learned potential, on a structure that it relaxed and DFT didn't gives ZnO (10-10) an adsorption energy E_ads of OH (structure optimized and energy computed with a machine-learning interatomic potential) of 2.03 eV.